DFT results

crystal	case	functional	remark	internuclear distance r between the attacked silicon and the chlorine of the attacking molecule [Å]
amorphous Si$_{52}$N$_{56}$H$_{16}$ (a model of Si-rich SiN:H at 13 at.% H concentration)	reaction Si-H + HCl → Si-Cl + H2 of one molecule with one Si-H bond, at one 1.5 Å bond picked for a low transition state and for a low product, with the attacked Si bonded to 1 H, 2 N and 1 Si, and the leaving H to 1 Si, in the product	r2SCAN+rVV10	the glass is a bond-switching model	2.11